Computed values

amorphous InGaZnO4 of low density (5.53 g/cm³), O atom (bonded to 2 In and 1 Ga; 3.21 Å from the defect) at an O vacancy (charge 0; the missing O was bonded to 3 In and 1 Ga; nearest metals In at 1.7 Å, Ga at 1.8 Å, In at 2.4 Å, In at 2.6 Å and Zn at 3.3 Å) by r²SCAN (remark: such values missed their lab check; a learned potential made the glass; the sign means little, as η is near 1) → ¹⁷O C_Q -4.07 MHz, electric field gradient asymmetry parameter 0.96
amorphous multicomponent oxide with In, Ga and Zn cations in a mole ratio of 5:1:6, O atom (bonded to 4 Zn at 1.89 to 2.14 Å), no defects, quench #1 by r²SCAN (remark: such values missed their lab check; a learned potential made the glass) → ¹⁷O C_Q -2.80 MHz, electric field gradient asymmetry parameter 0.69
amorphous In-Ga-Zn oxide (In:Ga:Zn = 3:1:1), O atom (bonded to 4 In at 2.18 to 2.30 Å), defect-free, quenched sample 2 by r²SCAN (remark: such values missed their lab check; a learned potential made the glass) → ¹⁷O C_Q 2.40 MHz, electric field gradient asymmetry parameter 0.33
amorphous multicomponent oxide with In, Ga and Zn cations in a mole ratio of 1:1:4, O atom (bonded to 4 Zn at 1.92 to 1.99 Å), no defects, quench #2 by HSE06 on r²SCAN geometries (remark: such values missed their lab check; a learned potential made the glass) → ¹⁷O C_Q -0.56 MHz
am-Ga2O3, O atom (bonded to 3 Ga at 1.82 to 1.87 Å), no defects, quench #1 by r²SCAN with semicore states (remark: such values missed their lab check; a learned potential made the glass) → ¹⁷O C_Q 4.95 MHz
amorphous InGaO_x (In/Ga = 1/1), O atom (bonded to 2 In and 1 Ga; 3.59 Å from the defect) at an O vacancy (charge 0; the missing O was bonded to 2 In and 1 Ga; nearest metals Ga at 1.5 Å, In at 1.7 Å, In at 2.7 Å, Ga at 3.1 Å and Ga at 3.2 Å) by LAK on r²SCAN geometries (remark: such values missed their lab check; a learned potential made the glass) → ¹⁷O C_Q 4.13 MHz
amorphous multicomponent oxide with In, Ga and Zn cations in a mole ratio of 1:1:2, O atom (bonded to 1 Ga and 2 Zn; to 1 In, 1 Ga and 2 Zn without the defect; 3.17 Å from the defect) at interstitial H (charge +1; as a hydroxyl; nearest metals Zn at 2.3 Å, In at 2.6 Å, In at 2.8 Å, Ga at 2.8 Å and Zn at 3.3 Å) by HSE06 on r²SCAN geometries (remark: such values missed their lab check; a learned potential made the glass) → ¹⁷O C_Q 2.59 MHz
amorphous multicomponent oxide with In, Ga and Zn cations in a mole ratio of 2:1:1, O atom (bonded to 2 In and 2 Ga; to 1 In and 2 Ga without the defect; 2.58 Å from the defect) at interstitial H (charge -1; as H on metal; nearest metals Ga at 1.8 Å, In at 2.1 Å, Zn at 2.6 Å, Zn at 2.7 Å and In at 3.0 Å) by r²SCAN (remark: such values missed their lab check; a learned potential made the glass; usually not the lowest form at this charge) → ¹⁷O C_Q 4.37 MHz, electric field gradient asymmetry parameter 0.43
amorphous InGaO_x (In/Ga = 1/5), O atom (bonded to 2 In and 2 Ga at 1.87 to 2.25 Å), no defects, quench #2 by r²SCAN (remark: such values missed their lab check; a learned potential made the glass) → ¹⁷O C_Q -3.37 MHz, electric field gradient asymmetry parameter 0.65
amorphous In-Ga-Zn oxide (In:Ga:Zn = 1:2:1), O atom (bonded to 1 In and 3 Zn; 2.46 Å from the defect) at an O vacancy holding two H (charge 0; as two H on metals; the missing O was bonded to 1 In, 2 Ga and 1 Zn; nearest metals Ga at 1.8 Å, Ga at 2.1 Å, In at 2.1 Å, Zn at 2.6 Å and Zn at 3.6 Å) by r²SCAN (remark: such values missed their lab check; a learned potential made the glass) → ¹⁷O C_Q 1.66 MHz, electric field gradient asymmetry parameter 0.36
amorphous multicomponent oxide with In, Ga and Zn cations in a mole ratio of 3:1:2, O atom (bonded to 4 In; to 4 In and 1 Zn without the defect; 3.76 Å from the defect) at an O vacancy (charge +2; the missing O was bonded to 3 In and 1 Ga; nearest metals Ga at 2.2 Å, In at 2.3 Å, In at 2.4 Å, In at 2.5 Å and Zn at 3.2 Å) by LAK on r²SCAN geometries (remark: such values missed their lab check; a learned potential made the glass) → ¹⁷O C_Q 1.52 MHz
amorphous In2O3, O atom (bonded to 4 In; 2.68 Å from the defect) at interstitial H (charge -1; as H on metal; nearest metals In at 1.8 Å, In at 1.9 Å, In at 3.2 Å, In at 3.3 Å and In at 3.4 Å) by r²SCAN (remark: such values missed their lab check; a learned potential made the glass; usually not the lowest form at this charge; includes a lasting rearrangement of the glass; the sign means little, as η is near 1) → ¹⁷O C_Q 1.70 MHz, electric field gradient asymmetry parameter 1